Simulation summary

crystal & symmetry & case & functional & remark & E$_{surf}$ [J m-2] \\
\hline
AlIn$_{4}$PAs$_{4}$ & I$\bar{4}$m2 & (100) surface, 6.3 Å thick & PET-MAD-S 1.6 (machine-learned potential) & - & 0.70 \\
Bi$_{2}$Na$_{3}$K$_{3}$ & P3m1 & (11$\bar{2}$0) surface, 14.1 Å thick & DFT-r2SCAN & - & 0.31 \\
TlCs$_{2}$As & Amm2 & (010) surface, 8.4 Å thick & DFT-r2SCAN & - & 0.33 \\
HfPtPd2 & Cmcm & (001) surface, 6.9 Å film & r2SCAN+SOC & doubtful: it includes the strain energy of another functional's geometry & 1.76 \\